| Formula | Space group | System | Theory | Remark | Result |
|---|---|---|---|---|---|
| bilayer of WSSe (S-W-Se from the bottom) midway between AbA BcB and AbA CaC stacking | - | site order: bottom to top, uppercase = anion | rev-vdW-DF2 | not checked against measurements | change in electrostatic potential from the bottom vacuum to the top vacuum 1369.0 mV |
| bare TiN(100) | - | reaction Zr(NMe2)4 → C8H23N4Zr* + H* (by C-H scission, on the surface's metal atoms; Zr(NMe2)4 = tetrakis(dimethylamido)zirconium) at a full inhibitor layer of aniline (bound by aniline → C6H6N* + ½ H2; 4.5 per nm²), 1.78 nm² cell | rev-vdW-DF2//r2SCAN+rVV10 | not checked against measurements; a higher saddle may lie on the way; an unconfirmed saddle | energy of the transition state with respect to the separated reactants 2.59 eV; ΔETS = ETS(with inhibitor) − ETS(without inhibitor), best site on each surface 4.31 eV |
| Cu₂Al₃ | P3̄m1, #164 | interstitial Al | PBEsol + defect scattering theory | not checked against measurements | isotropic average of the dilute-limit defect resistivity per at.% 7.87 μΩ cm per at.% |
| CsCl-type NiAl(110) with one adsorbed Ti atom per cell | - | 93 Å² surface cell | r²SCAN | - | mean Al–Ti bond distance across the interface between added atoms and substrate 2.65 Å; mean Ni–Ti bond distance across the interface between added atoms and substrate 2.27 Å |
| additional copper atom in the amorphous MgSiO₃ matrix | - | defect charge +2, EF at mid-gap, mean over cells (lowest-energy site in each) | r2SCAN+rVV10 on r2SCAN geometries | not checked against measurements; a learned potential made the glass; the glass settled further in some cells | incorporation energy with respect to bulk Cu 2.57 eV; solution energy referenced to the isolated Cu atom -1.56 eV |
| clean (110) facet of Mo | - | reaction Hf(NMe2)4 → C8H23HfN4* + H* (by C-H scission; Hf(NMe2)4 = tetrakis(dimethylamido)hafnium) at a full inhibitor layer of (dimethylamino)trimethylsilane (bound by SiMe3(NMe2) → SiC5H14N* + ½ H2; 2.0 per nm²), cell footprint 1.54 nm² | optB88-vdW//r2SCAN+rVV10 | not checked against measurements; an unconfirmed saddle; the inhibitors move aside, over an unknown barrier | energy of the transition state with respect to the separated reactants 0.36 eV; activation barrier from the adsorbed state 1.15 eV; ΔETS = ETS(with inhibitor) − ETS(without inhibitor), best site on each surface 3.14 eV |
| a-InGaZnO₄ (cooling rate 270 K/ps) | - | O atom (bonded to 1 In, 1 Ga and 1 Zn; 2.76 Å from the defect) at an O vacancy holding one H (charge -1; as H on metal; the missing O was bonded to 2 In and 1 Ga; nearest metals Zn at 1.5 Å, In at 1.9 Å, Zn at 2.1 Å, Zn at 2.6 Å and Ga at 3.0 Å) | r²SCAN | such values missed their lab check; a learned potential made the glass; metals trap two of the electrons, and in HSE06 such forms are almost never as stable as charge +1; includes a lasting rearrangement of the glass | ¹⁷O C_Q 6.18 MHz; asymmetry ηQ of the quadrupole coupling tensor 0.07 |
| isolated B⁰–Ba⁰ atom pair | - | pair energy minus the sum of the isolated-atom energies, lowest state found | scalar-relativistic PBE0 | not checked against measurements | potential energy of interaction with the atoms 1.6 Å apart 4.364 eV; potential energy of interaction with the atoms 1.8 Å apart 1.127 eV; potential energy of interaction with the atoms 2 Å apart -0.450 eV; potential energy of interaction with the atoms 2.2 Å apart -1.362 eV |
| initially bare Si(100), with buckled dimers (p(2×2)), after adsorbing 6.8 HF per nm² | - | 1.18 nm² cell | HSE06//r2SCAN+rVV10 | a rebuilt layer, which a real surface needn't reach; r2SCAN+rVV10 missed its lab check on level shifts | E_vac(modified) − E_vac(unmodified), each relative to the potential deep in the slab 0.65 eV |
| gaseous triethylphosphine (PEt3) | - | C atom (bonded to 3 H and C; one of 3 alike), isolated molecular species | r2SCAN ΔSCF on r2SCAN+rVV10 geometries | - | C 1s BE (vs. E_vac, one-point calibration to experiment) 290.49 eV; C 1s binding energy shift relative to C bonded to 4 H in gas-phase CH₄ -0.35 eV; ΔBE_initial(C 1s) vs. C bonded to 4 H in CH₄(g) 0.38 eV; C 1s BE shift due to final-state effects, referenced to C with 4 bonded H neighbors in CH₄ vapor -0.73 eV |
| Co(OAc)₂⁺ → Co(OAc)⁺ + OAc (gas phase) | - | - | ωB97M-V//ωB97X-D3(BJ) | not checked against measurements | energy change on dissociation at 0 K 3.34 eV |
| the gas-phase dissociative electron attachment e⁻ + ReO3Cl → ReO3⁻ + Cl | - | - | B2GP-PLYP-D3(BJ)//ωB97X-D3(BJ) | not checked against measurements | thermochemical threshold at 0 K 0.98 eV |